Computed values

When bis(ethylcyclopentadienyl)ruthenium adsorbed on a full inhibitor layer of 1,3-diisopropylimidazol-2-ylidene (bound by IiPr → C9H15N2* + ½ H2; 1.7 per nm²) on bare TiN(100) (1.78 nm² cell) is calculated with optB88-vdW//r2SCAN+rVV10 (remark: not checked against measurements), the molecular ΔE_ads (negative for binding) is -1.16 eV.